S4Se2TaW2 (#8), neutral v_S center (site 2 of 4), 27-atom cell, μi = μi(pure element) by LDA (remark: doubtful: it includes the strain energy of another functional's geometry) -> formation energy 3.90 eV
BiSb3Sn2Te8 (#8), neutral v_Sb center (site 2 of 3), 42-atom cell, μi = μi(pure element) by optB86b-vdW (remark: doubtful: it includes the strain energy of another functional's geometry) -> formation energy 1.29 eV
MgIn2VO6 (R3), neutral Mg-on-In antisite (site 2 of 2), 40-atom cell, from the pure elements by N12 (remark: doubtful: it includes the strain energy of another functional's geometry) -> formation energy -2.45 eV
Al2In2PSb3 (#6), neutral Al_P center, 32-atom cell, μi = μi(pure element) by LDA (remark: doubtful: it includes the strain energy of another functional's geometry) -> formation energy 1.65 eV
Co8Ge3Si5 (#146), neutral Co_Ge center, 64-atom cell, μi = μi(pure element) by PBEsol -> formation energy 1.22 eV
Bi4Sb2SeTe8 (#156), neutral Sb_i center, 45-atom cell, μi = μi(pure element) by rVV10 -> formation energy 2.11 eV
johachidolite AlB3CaO7, neutral Al_B center (site 2 of 2), 48-atom cell, μi = μi(pure element) by PBEsol -> formation energy 0.59 eV
CdTe4Zn3 (#115), neutral Cd_Te center (next to 4 Zn), 32-atom cell, μi = μi(pure element) by r2SCAN -> formation energy 3.61 eV
CoMnPd6 (#123), neutral v_Pd center (next to 4 Mn and 8 Pd), 32-atom cell, μi = μi(pure element) by r2SCAN -> formation energy 1.54 eV
AsBBaO5 (#152), neutral v_O center (next to 1 As), 24-atom cell, μi = μi(pure element) by PBEsol -> formation energy 2.03 eV
Ba2Ga7Sn (P-4m2), neutral Ba vacancy, 30-atom cell, from the pure elements by r2SCAN -> formation energy 3.13 eV
NbPdPtRh (#119), neutral v_Rh center, 32-atom cell, μi = μi(pure element) by r2SCAN+SOC -> formation energy 2.03 eV
Al4In2N3P3 (#1), neutral v_Al center (site 1 of 4), 24-atom cell, μi = μi(pure element) by LDA (remark: doubtful: it includes the strain energy of another functional's geometry) -> formation energy 1.33 eV
Ge2Si8VW4 (#42), neutral Va_W center (next to 1 Ge and 9 Si), 45-atom cell, μi = μi(pure element) by MACE-MPA-0 (machine-learned potential) -> formation energy 2.75 eV
Ag3Al5 (#99), neutral Al_Ag center (site 2 of 3), in the aluminum-rich limit, using a cell of 32 atoms by HSE06 (remark: doubtful: it includes the strain energy of another functional's geometry) -> formation energy 0.22 eV
CdS3Zn2 (#8), neutral v_S center (site 6 of 6), 36-atom cell, μi = μi(pure element) by HSE06 (remark: doubtful: it includes the strain energy of another functional's geometry) -> formation energy 2.28 eV
Mo3Re2S7Te3 (#8), neutral S_Mo center (next to 6 S), 30-atom cell, μi = μi(pure element) by HSE06 (remark: doubtful: it includes the strain energy of another functional's geometry) -> formation energy 6.62 eV
Hf3S7TeZr (#6), neutral H_i center, 24-atom cell, μi = μi(pure element) by r2SCAN+D3(BJ) -> formation energy 0.90 eV
Mg5CuNi2O8 (P4/mmm), neutral Mg vacancy (site 1 of 2), 32-atom cell, from the pure elements by r2SCAN (remark: doubtful) -> formation energy 6.06 eV
InLaMgSr (#216), neutral La_Mg center, 32-atom cell, μi = μi(pure element) by r2SCAN -> formation energy 0.85 eV
Co7Ge2PdSi2 (#6), neutral v_Co center (site 7 of 7), 24-atom cell, μi = μi(pure element) by r2SCAN -> formation energy 1.26 eV
GeMgO6Y2 (#148), neutral v_Ge center, 40-atom cell, μi = μi(pure element) by SOGGA -> formation energy 10.83 eV
Se5Te2Zn7 (#160), neutral v_Zn center (site 7 of 7), 42-atom cell, μi = μi(pure element) by vdW-DF-C09 (remark: doubtful: it includes the strain energy of another functional's geometry) -> formation energy 2.84 eV
CGe5Si5Sn (#25), neutral v_Si center (site 1 of 5), 48-atom cell, μi = μi(pure element) by r2SCAN+SOC (remark: doubtful: it includes the strain energy of another functional's geometry) -> formation energy 2.64 eV
Ge4PtSr2Zn3 (#115), neutral Ge_Zn center (5-fold site), 30-atom cell, μi = μi(pure element) by r2SCAN -> formation energy 0.48 eV
RuNi6Zn (P4/mmm), neutral H interstitial, 32-atom cell, from the pure elements by OFR2 (remark: doubtful: it includes the strain energy of another functional's geometry) -> formation energy -0.09 eV
Cu4Zn3 (#139), neutral v_Cu center (next to 8 Cu and 6 Zn), in the zinc-rich limit, using a cell of 35 atoms by HSE06 (remark: doubtful: it includes the strain energy of another functional's geometry) -> formation energy 0.28 eV
Heusler AlCo2Nb (#225), neutral Nb_Co center, 32-atom cell, μi = μi(pure element) by PET-OMat-S (machine-learned potential) -> formation energy 1.91 eV
Fe2Pt4Ni3 (C2/m), neutral Fe vacancy, 36-atom cell, from the pure elements by r2SCAN -> formation energy 1.87 eV
AlAs8Ga3In4 (#6), neutral v_Ga center (site 1 of 3), 32-atom cell, μi = μi(pure element) by r2SCAN -> formation energy 3.68 eV
Pb4S3Te (Amm2), neutral Pb vacancy (site 1 of 3), 32-atom cell, from the pure elements by OFR2 (remark: doubtful: it includes the strain energy of another functional's geometry) -> formation energy 2.47 eV
Rh8Pd (I4/mmm), neutral Rh vacancy (next to 1 Pd and 11 Rh), 27-atom cell, Rh-rich by PBEsol -> formation energy 2.12 eV